Within DFT (PBEsol), PtPd8(001) surface [#139] (7.8 Å thin film) is found to have a surface energy of 1.95 J/m2.
Within r2SCAN meta-GGA, a substitutional Hg impurity at the Zn site in Cu2ZnGeSTe3 [#8] (1/4 substitution) is found to have a density of states within about 0.4 eV of the Fermi level of 0.114 states/eV per atom.
Within DFT (PBEsol), a substitutional Sb impurity at the Se site (next to 1 As and 1 Se) in As2Se5 [#43] (1/20 substitution) is found to have a mean distance from the doped site to its 2 nearest neighbours of 2.617 Å and a change in volume per atom of -3.251 %.
Cd3HgZn2Te6 [P3m1] was studied in DFT (PBEsol), where its elastic constant C13 equals 29.21 GPa, its elastic constant C33 equals 76.79 GPa, its elastic constant C44 equals 14.36 GPa and its Poisson's ratio (Hill average) equals 0.334.
AgPbSeF(101) surface [#129] (11.2 Å thin film) was studied in HSE06 hybrid DFT, where its electron affinity equals 3.73 eV.
A neutral Al vacancy (site 1 of 6) in GaAl6N3P4 [R3m] (42-atom cell) was studied in HSE06 hybrid DFT (remark: doubtful), where its net spin moment of the cell equals 0.500 μB and its largest spin moment on one atom equals 0.072 μB.
Within HSE06 hybrid DFT, a substitutional Hg impurity at the Ga site (10-fold site) in La3Ga3Al8 [#71] (1/9 substitution) is found to have a substitution energy of 0.07 eV.
Within r2SCAN meta-GGA, Ba4SrB3N6 [Im-3m] is found to have a density of states within about 0.4 eV of the Fermi level of 0.469 states/eV per atom.